Simulation summary

Crystal & Symmetry & System & Method & γ_surf [J/m^2] \\
\hline
D022-TiGa₃ & I4/mmm & (101)-oriented surface, terminated by half a layer of Ga, with Ga and Ti beneath & r2SCAN & 1.39 \\
LaRu₂B₂ & Fddd & (010)-oriented surface, B-terminated, with LaRu₂ beneath & r2SCAN & 2.01 \\
YNiGa & Pnma & (101) surface, ending in Y over YNi & r2SCAN & 1.15 \\
MnCo5Al6 & Cmmm & (010) surface, ending in Co2Al2 over MnCoAl2 & r2SCAN & 2.12 \\
olivine-type Ca₂SiS₄ & - & (121)-oriented surface, S-terminated, with 2 S beneath & r2SCAN & 0.56 \\
BaFe₂(SeO₃)₄ & P2/c & (102̄)-oriented surface, terminated by half a layer of Fe, with Se beneath & r²SCAN+U & 0.42 \\
RbSn2Br5 & I4/mcm & (102) surface, ending in Sn over Br & r²SCAN+rVV10 & 0.20 \\
SrLaGa₄ & P6/mmm & (101̄0)-oriented surface, terminated by half a layer of SrLa, with 2 Ga beneath & r2SCAN & 1.25 \\
CdSb2 & Pna21 & (100) surface, ending in CdSb over 2 Sb & r²SCAN+rVV10 & 0.36 \\
Pd2In & Pnma & (001) surface, ending in Pd over In & r2SCAN & 1.33 \\
Ag₂FeF₆ & C2/m & (010)-oriented surface, Ag-terminated, with 2 F beneath & r2SCAN & 0.37 \\
Cs₃Yb(SO₄)₃ & Cc & (010)-oriented surface, CsO-terminated, with Cs beneath & r2SCAN & 0.24 \\